Calculated properties

TaWS4 [P-6m2], V substituting for Ta, 1 in 4 | DFT (PBE) (remark: doubtful: it includes the strain energy of another functional's geometry) | substitution energy: 0.43 eV